| Compound | Case | Theory | Remark | Intrinsic-atomic-orbital (IAO) charge of Si (ground state) [e] |
|---|---|---|---|---|
| SiO2 on Si(001) under 1.5% biaxial tension | Si atom (bonded to 3 O at 1.63 to 1.65 Å; 0.0 Å from the defect's centre; 3.6 Å into the amorphous SiO2 from the interface) at a Si dangling bond (backed by three O) (charge 0; spin moment 1 μB; 3.6 Å into the amorphous SiO2 from the interface) in a stack | HSE | one small model of the interface | 1.40 |